{"formula": "monoclinic ordered Ba0.5Ca1.5LaNbO6", "sg": "Pm, no. 6", "xc": "PBEsol", "me* [mₑ]": 1.00}
{"formula": "monoclinic SnNbTeS2Se", "sg": "Cm, no. 8", "xc": "r2SCAN+D3(BJ)", "crystal density [g/cc]": 5.159, "mean nearest-neighbor separation [Å]": 2.547, "a-axis lattice constant [Å]": 12.59, "b-axis length [Å]": 7.342, "cell length c [Å]": 9.072, "cell angle beta (conventional cell) [°]": 132.2}
{"formula": "rhombohedral Al6AuLa2Ge4 (10-11) surface", "sg": "R-3m, no. 166", "case": "11.0 Å thick film", "xc": "PET-OMAD-S (machine-learned potential)", "γ_surf [J/m2]": 0.99}
{"formula": "B2 FeSi", "xc": "r2SCAN+rVV10", "density of electronic states g(E) within roughly 0.2 eV on either side of the Fermi level [states/eV per atom]": 0.325, "average Fermi velocity [10⁵ m/s]": 1.710}
{"formula": "RuO2", "sg": "P42/mnm", "case": "N substituting for O, 1 in 16", "xc": "PBEsol", "density of electronic states g(E) within roughly 0.4 eV on either side of the Fermi level [states/eV per atom]": 0.667}
{"formula": "hexagonal PdBaAs (11-20) surface", "sg": "P-6m2, no. 187", "case": "4.3 Å thick film", "xc": "HISS", "vacuum work function [eV]": 3.86}
{"formula": "monoclinic CuIrCa4 (0 0 1) surface", "sg": "C2/c, no. 15", "case": "8.0 Å thick film", "xc": "PBEsol", "vacuum work function [eV]": 2.70}
{"formula": "ZnBa", "case": "(110)-oriented slab, thickness ~11 Å, La replacing the outermost Ba atoms", "xc": "MS-PBEl", "vacuum work function [eV]": 2.97}
{"formula": "tetragonal NiRuSrSi2 (1 0 0) surface", "sg": "I-4m2, no. 119", "case": "8.0 Å thick film", "xc": "PBEsol", "density of electronic states g(E) within roughly 0.2 eV on either side of the Fermi level [states/eV per atom]": 0.426}
{"formula": "tetragonal Sn3AlIr4La2", "sg": "P-4m2, no. 115", "xc": "r2SCAN", "a-axis lattice constant [Å]": 4.404, "cell length c [Å]": 10.95}
{"formula": "triclinic ordered Si0.5Ge0.25Sn0.25", "sg": "P1, no. 1", "case": "neutral interstitial copper (Cu_i), supercell size: 32 atoms, reference: pure elements", "xc": "HSE06", "remark": "doubtful: it includes the strain energy of another functional's geometry", "defect formation enthalpy ΔHf [eV]": 1.23}
{"formula": "orthorhombic MoPAs (0 1 0) surface", "sg": "Cmc2_1, no. 36", "case": "22.9 Å thick film", "xc": "r2SCAN", "vacuum work function [eV]": 4.84}
{"formula": "monoclinic InRuI6", "sg": "C2, no. 5", "xc": "HSE06+D3(BJ)", "highest spin moment of any atom [μ_B]": 0.883}
{"formula": "orthorhombic Ga4CoCa", "sg": "Pmma, no. 51", "case": "neutral gallium antisite on the calcium site (Ga_Ca), supercell of 24 atoms", "xc": "PBEsol+DMFT", "largest long-lived d-shell local moment in the paramagnetic state [μ_B]": 0.111, "instantaneous d-shell moment (maximum over sites) [μ_B]": 1.368}
{"formula": "monoclinic TaHfMo2C2N2", "sg": "C2/m, no. 12", "xc": "PBEsol", "density of electronic states g(E) within roughly 0.4 eV on either side of the Fermi level [states/eV per atom]": 0.443, "highest zone-center phonon frequency of the computed cell [cm^-1]": 674.9}
{"formula": "triclinic ordered Ba0.5Sr1.5InGaO5", "sg": "P1, no. 1", "xc": "PBEsol", "cell volume per atom [Å3/atom]": 14.8}
{"formula": "La2Mn2O3Se2", "sg": "I4/mmm", "case": "(100) surface, 6.0 Å film", "xc": "WC", "remark": "not the ground state", "total magnetic moment per atom [μB/atom]": 0.98}
{"formula": "monoclinic Pt3CuNi4Co2", "sg": "C2, no. 5", "xc": "r2SCAN", "cell volume per atom [Å3/atom]": 12.3}
{"formula": "monoclinic BaSiP2O8", "sg": "C2/m, no. 12", "case": "substitutional antimony on the phosphorus site (Sb_P), 1 out of 8", "xc": "PET-OMat-S (machine-learned potential)", "remark": "doubtful: the cell isn't fully relaxed", "substitution energy [eV]": 5.42}
{"formula": "monoclinic ordered Al0.5In0.5B2NSb2", "sg": "Cm, no. 8", "xc": "HSE06", "remark": "doubtful: it includes the strain energy of another functional's geometry", "formation energy per atom [eV/atom]": 0.09}
{"formula": "orthorhombic SnTiS4", "sg": "Pnc2, no. 30", "case": "substitutional aluminum on the tin site (Al_Sn), 1 out of 4", "xc": "PBEsol", "substitution energy [eV]": -1.20}
{"formula": "hexagonal ZrMgSe2", "sg": "P6_3/mmc, no. 194", "xc": "r2SCAN", "formation energy per atom [eV/atom]": -1.43}
{"formula": "tetragonal NiRuY2 (1 1 0) surface", "sg": "P4/mmm, no. 123", "case": "4.7 Å thick film", "xc": "r2SCAN", "remark": "doubtful", "density of electronic states g(E) within roughly 0.2 eV on either side of the Fermi level [states/eV per atom]": 0.712}
{"formula": "orthorhombic Cu4Ni3Co", "sg": "Cmm2, no. 35", "case": "neutral vacancy on the copper sublattice (V_Cu) (site 3 of 3), supercell size: 32 atoms, reference: pure elements", "xc": "BEEF-vdW", "remark": "doubtful: it includes the strain energy of another functional's geometry", "defect formation enthalpy ΔHf [eV]": 1.16}